With r2SCAN meta-GGA, we obtain for a neutral Fe vacancy in FeCo4Ga3 (R-3m) (32-atom cell) (remark: doubtful) a density of states within about 0.4 eV of the Fermi level of 0.530 states/eV per atom, a spin polarisation near the Fermi level of -9.28 %, a net spin moment of the cell of 19.05 μB and a largest spin moment on one atom of 3.036 μB.

With r²SCAN+D3(BJ), we obtain for a 2D sheet of NbSn₂S₆ a density of states within about 0.4 eV of the Fermi level of 0.229 states/eV per atom.

With DFT (PBEsol), we obtain for neutral antisite Ge on the Zn sublattice (Ge(Zn)) in orthorhombic Au₄ZnGe (#70) (supercell of 36 atoms) a density of states within about 0.4 eV of the Fermi level of 0.367 states/eV per atom.

With r2SCAN meta-GGA, we obtain for Mg substituting for Ag (Mg(Ag)) (next to 10 Ag and 2 Al) in monoclinic Ag₂Al (#10) (site fraction 1/16) a density of states within about 0.4 eV of the Fermi level of 0.246 states/eV per atom.

With TM, we obtain for Sc substituting for Zr (Sc(Zr)) (site 2 of 2) in rhombohedral ZrMoN₂ (#148) (site fraction 1/12) a density of states within about 0.4 eV of the Fermi level of 0.319 states/eV per atom.

With BEEF-vdW, we obtain for cubic FeIr₃ (#221) a density of states within about 0.4 eV of the Fermi level of 1.202 states/eV per atom, a spin polarisation near the Fermi level of 18.84 % and a largest spin moment on one atom of 2.617 μB.

Calculations on a neutral In vacancy defect (Vac(In)) (site 2 of 2) in tetragonal NiIn₂Te₄ (#82) (supercell of 35 atoms) with DFT-LDA yield a density of states within about 0.4 eV of the Fermi level of 0.739 states/eV per atom.

With r2SCAN meta-GGA, we obtain for a neutral interstitial N atom (Nᵢ) in hexagonal ordered Hf₀.₅Ti₁.₅C (#194) (supercell of 48 atoms) a density of states within about 0.4 eV of the Fermi level of 0.533 states/eV per atom.

With HSE06 hybrid DFT, we obtain for Pt substituting for Al (Pt(Al)) in cubic Mo₃Al₂C (#213) (Pt doping level: 12.5%) (remark: doubtful: the cells may differ in a second way, such as a distortion that only some of them made, so their differences needn't come from the stated change) a density of states within about 0.4 eV of the Fermi level of 0.431 states/eV per atom.

With r2SCAN meta-GGA, we obtain for Ti4SnN2O (P-6m2) a density of states within about 0.4 eV of the Fermi level of 0.514 states/eV per atom.

Calculations on rhombohedral Be₁₇Hf₂ (#166) with optB86b-vdW yield a density of states within about 0.4 eV of the Fermi level of 0.158 states/eV per atom.

Calculations on a neutral In vacancy defect (Vac(In)) in cubic La₆In₂O (#225) (supercell of 36 atoms) with r2SCAN meta-GGA yield a density of states within about 0.4 eV of the Fermi level of 1.074 states/eV per atom.

With DFT-LDA, we obtain for Ir substituting for Pt (Ir(Pt)) (site 1 of 2) in tetragonal Pt₄Cu₃ (#139) (site fraction 1/20) a density of states within about 0.4 eV of the Fermi level of 0.950 states/eV per atom.

With vdW-DF3-opt2, we obtain for vanadium substituting for Ir in A15 Nb₃Ir (site fraction 1/8) a density of states within about 0.4 eV of the Fermi level of 0.808 states/eV per atom.

With r²SCAN+SOC, we obtain for Sc substituting for Ta (Sc(Ta)) in WC-type TaN (site fraction 1/18) a density of states within about 0.4 eV of the Fermi level of 0.260 states/eV per atom.

With r²SCAN+D3(BJ), we obtain for Bi substituting for Hf (13-fold site) in Hf3Te2 (I4/mmm) (1 in 15) a density of states within about 0.4 eV of the Fermi level of 0.497 states/eV per atom.

With DFT (PBEsol), we obtain for Pb substituting for Co (Pb(Co)) in tetragonal Ta₂Co (#140) (site fraction 1/8) a density of states within about 0.4 eV of the Fermi level of 0.940 states/eV per atom.

With DFT (PBEsol), we obtain for a neutral Sc vacancy in Sc2IrAg (Fm-3m) (32-atom cell) a density of states within about 0.4 eV of the Fermi level of 0.615 states/eV per atom.

With DFT (PBEsol), we obtain for Ag substituting for In (Ag(In)) (8-fold site) in tetragonal In₁₀Sn₄Bi (#87) (site fraction 1/20) a density of states within about 0.4 eV of the Fermi level of 0.376 states/eV per atom.

With HISS, we obtain for monoclinic Ta₂MoAlN₂ (#11) a density of states within about 0.4 eV of the Fermi level of 0.281 states/eV per atom.

Calculations on P substituting for Te (P(Te)) (site 2 of 2) in monoclinic Pt₂SSe₂Te (#6) (site fraction 1/4) with HSE06+D3(BJ) yield a density of states within about 0.4 eV of the Fermi level of 0.129 states/eV per atom.

With DFT (PBEsol), we obtain for Cu substituting for Mn in Sc2TiMnSi2 (P-4m2) (1 in 4) a density of states within about 0.4 eV of the Fermi level of 0.825 states/eV per atom, a spin polarisation near the Fermi level of -1.40 %, a net spin moment of the cell of 0.709 μB and a largest spin moment on one atom of 1.046 μB.

Calculations on As substituting for P (As(P)) (next to 3 Hf, 1 Sc and 2 Y) in monoclinic YScHf₂P₄ (#10) (site fraction 1/16) with DFT (PBEsol) yield a density of states within about 0.4 eV of the Fermi level of 0.331 states/eV per atom.

Calculations on Bi substituting for Mo (Bi(Mo)) (site 2 of 2) in orthorhombic ZrMo₂ReS₈ (#25) (site fraction 1/4) with HISS yield a density of states within about 0.4 eV of the Fermi level of 0.212 states/eV per atom.

With HSE06 hybrid DFT, we obtain for neutral antisite As on the Ni sublattice (As(Ni)) (4-fold site) in tetragonal La₂PdNi₃As₄ (#115) (supercell of 30 atoms) a density of states within about 0.4 eV of the Fermi level of 0.290 states/eV per atom.

With vdW-DF3-opt1, we obtain for Sc2Se (Pnma) a density of states within about 0.4 eV of the Fermi level of 0.955 states/eV per atom.

Calculations on Co substituting for Rh (Co(Rh)) in tetragonal Y₄Rh (#122) (site fraction 1/6) with r2SCAN meta-GGA (remark: doubtful) yield a density of states within about 0.4 eV of the Fermi level of 0.946 states/eV per atom, a spin polarisation near the Fermi level of 8.09 %, a net spin moment of the cell of 5.586 μB and a largest spin moment on one atom of 0.080 μB.

With r2SCAN meta-GGA, we obtain for a neutral Nb vacancy defect (Vac(Nb)) in monoclinic TiNbSi₄ (#12) (supercell of 36 atoms) a density of states within about 0.4 eV of the Fermi level of 0.299 states/eV per atom.

Calculations on hexagonal V₃S₄ (#176) with N12 yield a density of states within about 0.4 eV of the Fermi level of 0.613 states/eV per atom.

Calculations on Hg substituting for Al in Ti2Co4GaAl (P4/mmm) (1 in 4) with BEEF-vdW yield a density of states within about 0.4 eV of the Fermi level of 0.547 states/eV per atom, a spin polarisation near the Fermi level of 49.22 %, a net spin moment of the cell of 7.041 μB and a largest spin moment on one atom of 0.583 μB.

Calculations on tetragonal TiRhPdGa (#119) with rev-vdW-DF2 yield a density of states within about 0.4 eV of the Fermi level of 0.576 states/eV per atom.

Calculations on Ag substituting for Pt in Mo5RuPtAl (Pmm2) (1 in 4) with HSE12s yield a density of states within about 0.4 eV of the Fermi level of 0.439 states/eV per atom.